DFT results

According to r2SCAN+rVV10, AsH3 adsorbed on TiN(111) with a full monolayer of NH at the next N lattice sites (undissociated, 1.08 molecules/nm²) (remark: an idealized termination) has a shortest nonbonded distance from adsorbate As to surface H of 2.88 Å and a largest change in As-H bond length on adsorption of 0.003 Å.